Calculated properties

crystal	symmetry	system	theory	remark	result
W3MoS2Se6	P3m1	Sb substituting for Se (site 6 of 6), 5.56% Sb	PBE+D3(BJ)	-	lattice constant a 3.257 Å; lattice constant c 25.22 Å; mean distance from the doped site to its 3 nearest neighbours 2.759 Å; change in volume per atom 0.624 %
FePd(10-10) slab	R-3m, No. 166	slab thickness = 6.3 Å	DFT (PBE)	-	work function 4.70 eV
CdZnSe2	P3m1	(11-20) surface, 8.2 Å film	r2SCAN meta-GGA	-	ionization energy 6.10 eV
kesterite Cu2GeSe4Zn	-	platinum substituting for copper (Pt_Cu) (site 1 of 2), on 1 of 8 sublattice sites	DFT (PBE)	doubtful: it includes the strain energy of another functional's geometry	substitution energy 1.12 eV
CMo2NTi2	I-4m2, No. 119	neutral nitrogen monovacancy (V_N), supercell size: 30 atoms	DFT (PBEsol)	-	density of states within about 0.4 eV of the Fermi level 0.710 states/eV per atom
As4Ga2In3Sb(100) slab	Imm2, No. 44	slab thickness = 6.4 Å	DFT (PBEsol)	doubtful: the gap is so narrow that the bands may be crossed or inverted	calculated smallest direct gap 0.521 eV
Sb4SSe2Te3	-	neutral Te-on-Se antisite (6-fold site) in a sheet, 20-atom cell	DFT (PBEsol)	-	height between the outermost atoms 7.312 Å; mean outward shift of the defect site's first shell of neighbours 0.092 Å; largest shift of a host atom 0.198 Å
YNi2B2C	I4/mmm	-	MACE-MPA-0 (machine-learned potential)	-	volume 10.8 Å³/atom
RhTi(11-20) slab	P-6m2, No. 187	slab thickness = 5.7 Å	WC	doubtful: it includes the strain energy of another functional's geometry	surface energy 1.87 J/m2
Hf2ZrSi3N8	P1	-	DFT (PBEsol)	-	formation energy -1.28 eV/atom
Au7Cs4Sn2	R-3m, No. 166	aluminum substituting for tin (Al_Sn), on 1 of 4 sublattice sites	r2SCAN meta-GGA	-	lattice constant a 6.886 Å; lattice constant c 29.52 Å; mean distance from the doped site to its 4 nearest neighbours 2.604 Å; change in volume per atom -1.839 %
BAlAs2	P-4m2	neutral As vacancy, 32-atom cell	revPBE+D3(BJ)	-	net spin moment of the cell 0.999 μB; largest spin moment on one atom 0.153 μB